compound; symmetry; system; theory; shear modulus [GPa]; Young's modulus [GPa]; measured
Al; Immm; -; DFT-r2SCAN; 38; 98; Al (Fm-3m): shear modulus = 27 GPa (99.5% pure), Young's modulus = 68 GPa
Cs2CaLu4Te8; Pmma; -; r²SCAN+rVV10; 22; 54; -
Cs4Mo4(NSO3)(SO4)7; P1; -; r²SCAN+U; 19; 47; -
Al₁₅CrN₁₆; P3m1, No. 156; -; DFT-r2SCAN; 108; 276; -
Y2Hf2N3; C2/m; -; DFT-r2SCAN; 113; 277; -
YP3O9; C2221; -; DFT-r2SCAN; 39; 101; -
PaOI₃; C2/m, No. 12; -; r²SCAN+rVV10; 6; 16; -
CrSiTe3; R-3; -; r²SCAN+rVV10; 19; 48; -
ScCo2; P63/mmc; no spin; DFT-r2SCAN; 76.9; 201; -
Ba₅(AsO₄)₃F apatite; -; -; DFT-r2SCAN; 29; 75; -
Cs₈Na₂In₂OS₇; P1, No. 1; -; r²SCAN+rVV10; 6; 18; -
Mg3HfPd4Cd2; C2/m; -; DFT-PBEsol; 37; 99; -
K₂La₅In₂Te₆; P6₃mc, No. 186; -; r²SCAN+rVV10; 22; 56; -
PdPt₂As; Cmcm, No. 63; -; DFT-r2SCAN; 40; 113; -
TeSO₅; P-1, No. 2; -; r²SCAN+D4; 25; 63; -
Ba₇BiCu₄Ir₄O₂₄; P4₂, No. 77; -; r²SCAN+U; 53; 137; -